HSE06 predicts that nickel substituting for gold (NiAu) (site 2 of 3) in Ba$_{2}$Au$_{4}$Ga$_{3}$Sn intermetallic (#21) (1 in every 12 substituted) has a density of states within about 0.4 eV of the Fermi level of 0.377 states/eV per atom.
optPBE-vdW predicts that a neutral sulfur vacancy (VS) (5-fold site) in La$_{4}$MnOS$_{6}$ (#186) (pure-element reservoirs, 24-atom supercell) (remark: not the ground state) has a formation energy of 3.8 eV.
OFR2 gives Bi substituting for Cu in LaCuO3 (R-3c) (1 in 8) a density of states within about 0.4 eV of the Fermi level of 0.263 states/eV per atom.
OFR2 gives a neutral H interstitial in Ti2RuZn (P4/mmm) (32-atom cell) a density of states within about 0.4 eV of the Fermi level of 0.545 states/eV per atom.
PET-OMAD-S (machine-learned potential) predicts that the cadmium mercury telluride CdHg$_{2}$Te$_{3}$ (#119) has a formation energy of -0.2 eV per atom.
MACE-MPA-0+D3(BJ) (machine-learned potential) predicts that Y3LuZn4P4O4 (Pm) has a volume of 16 Å³ per atom.
rVV10 gives a neutral sulfur vacancy (VS) (site 3 of 3) in ordered GeS$_{0.375}$Se$_{0.5}$Te$_{0.125}$ (#6) (32 atoms per supercell) a calculated widest gap near the Fermi level of 0.687 eV and a calculated gap between filled and empty levels of 0.687 eV.
rev-vdW-DF2 gives the (001) face of yttrium zinc germanide YZn$_{2}$Ge$_{2}$ (#63) (7.9-Å-thick slab) a calculated band gap of 0.0 eV.
r2SCAN predicts that bismuth substituting for antimony (BiSb) in hafnium gallium antimonide Hf$_{6}$GaSb$_{2}$ (#189) (1 in every 6 substituted) has a density of states within about 0.4 eV of the Fermi level of 0.351 states/eV per atom.
PBEsol predicts that a thin (10-10)-oriented layer of Sr$_{2}$Cu$_{3}$Al$_{6}$ intermetallic (~13 Å thick, indexed on the ordered crystal's axes, outermost Cu replaced by Ni) has a density of states within about 0.2 eV of the Fermi level of 0.455 states/eV per atom.
r2SCAN gives neutral ruthenium on the copper site (RuCu) in Ru$_{2}$PtCuAl$_{2}$ intermetallic (#65) (pure-element reservoirs, 24-atom supercell) a formation energy of 0.6 eV.
LDA predicts that V$_{2}$W$_{2}$CN$_{3}$ (#42) has a density of states within about 0.4 eV of the Fermi level of 0.304 states/eV per atom.
HSE12s predicts that a two-dimensional structure of Nb$_{3}$SBr$_{7}$ (#156) (1-layer) (remark: doubtful) has an ionization potential of 6.6 eV.
v2-sregTM predicts that Y8GeAs4S3 (R-3m) has a density of states within about 0.4 eV of the Fermi level of 0.235 states/eV per atom.
PBEsol predicts that the (110) face of Ge$_{2}$SbTe$_{4}$ (#12) (11.6-Å-thick slab) has a surface energy of 0.3 J/m².
PBEsol predicts that La$_{2}$Pt$_{3}$Zn$_{2}$ intermetallic (#11) has a density of states within about 0.4 eV of the Fermi level of 0.514 states/eV per atom.
MS-B86bl gives In substituting for Ti in Hf2TiGeO8 (Pmmm) (1 in 4) (remark: doubtful: it includes the strain energy of another functional's geometry) a substitution energy of 6.6 eV.
PBEsol gives La$_{4}$IrZn$_{3}$ intermetallic (#69) a volume of 24 Å³ per atom.
HSE06 gives NiAgCu$_{5}$ intermetallic (#107) a density of states within about 0.4 eV of the Fermi level of 0.285 states/eV per atom.
HSE12 predicts that the (110) face of Zr$_{5}$Ti$_{4}$Ir$_{4}$ intermetallic (#87) (14.9-Å-thick slab) (remark: doubtful: it includes the strain energy of another functional's geometry) has a surface energy of 2.3 J/m².
SOGGA predicts that a two-dimensional structure of GeSbTe$_{3}$ (#11) (thickness of 2 layers) has a work function of 4.8 eV.
PBEsol gives the (001) face of Co$_{3}$PdNi intermetallic (#63) (8.1-Å-thick slab) a surface energy of 2.1 J/m².
PET-OMat-S (machine-learned potential) predicts that a neutral Co-on-Fe antisite in MnFe2Co2Ni7 (P-4m2) (48-atom cell, from the pure elements) has a formation energy of 0.4 eV.
r2SCAN+SOC gives Ag substituting for Mg (next to 6 Mg, 4 Sr and 2 Zn) in SrMg4Zn (Pmma) (1 in 16) a density of states within about 0.4 eV of the Fermi level of 0.462 states/eV per atom.
HSE06+D3(BJ) predicts that a two-dimensional structure of ordered MoSe$_{1.8}$Te$_{0.2}$ (#8) (thickness of 2 layers) (remark: doubtful) has an electron affinity of 4.1 eV.
r2SCAN predicts that the (11-20) face of ordered Cd$_{0.2}$Hg$_{0.2}$Zn$_{0.6}$Te (#160) (4.4-Å-thick slab) has a surface energy of 0.2 J/m².
PBEsol predicts that In$_{2}$Ga$_{5}$As$_{6}$Sb (#8) has a lattice constant a of 7.162 Å, a lattice constant b of 4.135 Å and a lattice constant c of 23.81 Å.
HSE06 gives a neutral germanium vacancy (VGe) (site 2 of 2) in Y$_{8}$Ge$_{5}$S (#82) (pure-element reservoirs, 28-atom supercell) (remark: doubtful: it includes the strain energy of another functional's geometry) a formation energy of 3.2 eV.
r2SCAN predicts that the (100) surface of Ag2TlAsS4 (I222) (10.0 Å film) (remark: doubtful: the cells may differ in a second way, such as a distortion that only some of them made, so their differences needn't come from the stated change) has an electron affinity of 4.1 eV.
PET-OMat-S (machine-learned potential) gives gold substituting for copper (AuCu) in kaliochalcite (KH$_{3}$Cu$_{2}$S$_{2}$O$_{10}$) (1 in every 4 substituted) a substitution energy of 1.7 eV.
HSE06 gives Ta5Mo2 (R-3m) a density of states within about 0.2 eV of the Fermi level of 0.771 states/eV per atom.
r2SCAN predicts that the lanthanum lutetium oxide LaLu$_{3}$O$_{6}$ (#8) has a shear modulus (Hill average) of 55.02 GPa, a Young's modulus (Hill average) of 146.3 GPa, an energy of mixing from Lu2O3 and La2O3 in the P-3m1 structure of 22.08 meV/atom, a Poisson's ratio (Hill average) of 0.330, a longitudinal speed of sound in a polycrystal of 4.865 km/s and a transverse speed of sound in a polycrystal of 2.452 km/s.